First-principles data

At the DD-RSH-CAM level, a Na interstitial (Na$_{\mathrm{i}}$) in 3C-gallium phosphide (remark: a lower state may be missing; this method missed its lab check) shows a max. stable charge state q of 1 e and a lower limit of the stable charge states of 0.00 e.
At the HSE06 ΔSCF on r2SCAN+rVV10 geometries level, an N atom (in C2H6N; bonded to 2 C, and to Zr of the surface) of reacted Zr(NMe2)4 (split into C6H18N3Zr (on O and Zr) and C2H6N (on Zr)) on bare m-ZrO$_{2}$(-111) surface (coverage 0.75 per nm²) (remark: its lab check passed, but had no case like this; other products may be lower) shows a N 1s core ionization energy (relative to the vacuum level of the surface with no adsorbate, calibrated using one experimental peak) of 402.18 eV.